Calculated properties

orthorhombic In3Sc2YN6 [Pmm2, #25], As substitutional on N (As_N) (site 3 of 6), 1 in 12 by DFT-LDA -> theoretical largest eigenvalue gap in the neighborhood of the Fermi level 0.223 eV, theoretical occupied-unoccupied gap 0.223 eV
tetragonal SnZr2 (100) surface [P4/nmm, #129], 10.2 Å film by hybrid DFT (HSE06) (remark: doubtful: it includes the strain energy of another functional's geometry) -> surface energy γ 1.85 J m⁻²
In3GaAl4N8 [Pm], neutral N vacancy (site 1 of 8), 32-atom cell, from the pure elements by MS-PBEl (remark: doubtful: it includes the strain energy of another functional's geometry) -> formation energy 4.15 eV
rhombohedral Zn5CdS6 [R3, #146], neutral Li at an interstitial site (Li_i), 24-atom cell by DFT (r2SCAN) -> maximum atomic displacement in the host lattice 0.214 angstrom
Mg2CuTeO6 [P1], neutral O vacancy (site 1 of 6), 30-atom cell by hybrid DFT (HSE06) (remark: doubtful) -> theoretical largest eigenvalue gap in the neighborhood of the Fermi level 2.349 eV
Cd4HgS2Se3 [R3m] by Stillinger-Weber (force field) (remark: without LO-TO splitting) -> top zone-centre optical mode 361 1/cm
V2IrCoGe2 [Pm], Nb substituting for V (site 2 of 8), 1 in 16 by hybrid DFT (HSE06) -> theoretical largest eigenvalue gap in the neighborhood of the Fermi level 1.298 eV, theoretical occupied-unoccupied gap 1.298 eV
hexagonal Cd2Yb (10-10) surface [P63/mmc, #194], 15.4 Å film by hybrid DFT (HSE06) -> theoretical band gap 0.00 eV
monoclinic HgMg3Se4 [Cm, #8] by hybrid DFT (HSE06) -> lattice constant a 7.374 angstrom, length of lattice vector b 4.259 angstrom, unit-cell parameter c 14.05 angstrom, density 4.506 g/cm3, avg. NN distance rNN 2.590 angstrom, Mg–neighbour distance averaged over the 4 closest atoms 2.587 angstrom
KNb3O8 [Cmcm], S substituting for O (site 4 of 5), 3.12% S by DFT (r2SCAN) -> theoretical largest eigenvalue gap in the neighborhood of the Fermi level 2.211 eV, theoretical occupied-unoccupied gap 2.211 eV [lab value: undoped KNb3O8 (Cmcm): optical gap 3.06 eV (solid-state synthesis, photocatalyst powder)]
SnSSe [C2/c], sheet, 3 layers by r2SCAN+D3(BJ) -> conduction band minimum below the vacuum level 5.22 eV
Hf4Ta4Mn3Ru5 [P-43m] by DFT (r2SCAN) -> DOS within ~0.4 eV of EF 0.330 states/eV per atom, mixing enthalpy with respect to Fm-3m HfTaMn2 and Fm-3m HfTaRu2 -60.74 meV/atom
orthorhombic CoZr3Ge2 (001) surface [Pnma, #62], 15.6 Å film by hybrid DFT (HSE06) (remark: doubtful: it includes the strain energy of another functional's geometry) -> surface energy γ 1.90 J m⁻²
orthorhombic indium sulphide (In2S3) [Cmc21, #36] by HSEsol -> effective mass of electrons 0.19 m_e
trigonal RhBaO6I [P312, #149] by SevenNet-l3i5 (machine-learned potential) -> elastic constant C44 33.66 GPa, Poisson's ratio (Voigt–Reuss–Hill average) 0.331, polycrystalline longitudinal elastic wave velocity vl 4.954 km s⁻¹, polycrystalline shear wave velocity 2.492 km s⁻¹, θD^el 331.1 K
tetragonal NbZrGe2Sb2 [P4mm, #99], neutral Zr-on-Ge antisite (Zr_Ge), 24-atom cell, from the pure elements by LAK (remark: doubtful: it includes the strain energy of another functional's geometry) -> formation energy 2.05 eV
monoclinic Si7C [Cm, #8] by optB88-vdW -> DOS within ~0.4 eV of EF 0.080 states/eV per atom
monoclinic V2Ga2O7 (110) surface [C2/m, #12], 14.6 Å film by r2SCAN+rVV10 -> net spin moment 0.18 μB per atom
rhombohedral Sb6TeO12 [R-3, #148] by MACE-MPA-0+D3(BJ) (machine-learned potential) -> volume per atom 16.4 A^3/atom
rutile magnesium difluoride (110) surface [P42/mnm, #136], 16.4 Å film by hybrid DFT (HSE06) -> theoretical band gap 8.24 eV [lab value: bulk MgF2 (P42/mnm): band gap 12.2 eV]
orthorhombic In6Mg2Sr [Immm, #71] by hybrid DFT (HSE06) (remark: doubtful: it includes the strain energy of another functional's geometry) -> formation energy from the elements -0.19 eV per atom
tetragonal AlNb [P4/nmm, #129] by DFT-LDA -> volume per atom 16.8 A^3/atom
L21 InCu2Nd (110) surface, 4.7 Å film by TM -> DOS within ~0.2 eV of EF 1.242 states/eV per atom, spin polarization near the Fermi level 48.13 %, highest spin moment of any atom 3.274 Bohr magnetons
tetragonal Bi2CuPd9 [P4/mmm, #123] by WC -> DOS within ~0.4 eV of EF 0.674 states/eV per atom